formula  space group  system  functional  calculated E_g [eV]
BiAs3Se6  P21/m  (010) surface, 7.7 Å film  TASK  1.11
hexagonal Ca₃PdIn₃Sn₂(101̄0)  P6̄2m, #189  slab thickness = 19.6 Å  HSE03  0.00